Computed values

* fluorinated m-HfO₂(1̄11) slab with 18.3 F atoms per nm² of surface, surface Hf atom (bonded to 4 F and 4 O; 2.2 Å below the adsorbate-free surface's top heavy atom) beside reacted AlMe3 (split into CH3Al (on F) and C2H6 (with no bond to the surface)), at a coverage of 0.76/nm²: HSE06 ΔSCF on r²SCAN+rVV10 geometries (remark: its lab check passed, but had no case like this; the surface is metastable, as it has a lower form; its calibration, in a metal, may not carry over; other products may be lower; less sure, as electrons probably drifted into a level that the hole pulls down; less sure for a transition metal in a compound) binding energy E_b of the hafnium 4f7/2 level with respect to the vacuum level of the surface without adsorbates (calibrated to one measured line) 24.86 eV
* OH-terminated α-cristobalite SiO₂(101) bearing 4.9 single Si–OH groups per square nanometer, Hf atom (in C5H7HfO2; bonded to 2 O and 5 C, and to O of the surface) of the adsorbed product of the step O-Hf(C5H5)(NMe2)(OH)* + H2O → O-Hf(C5H5)(OH)2* + HNMe2 (earlier: HfCp(NMe2)3 binds at O-H and loses NMe2 as HNMe2, then H2O replaces the grafted group's NMe2 with OH, releasing HNMe2), at a coverage of 0.61/nm²: PBEsol ΔSCF on r²SCAN+rVV10 geometries (remark: its lab check passed, but had no case like this; its calibration, in a metal, may not carry over; the product may have lower forms; less sure for a transition metal in a compound) binding energy E_b of the hafnium 4f7/2 level with respect to the vacuum level of the surface without adsorbates (calibrated to one measured line) 22.07 eV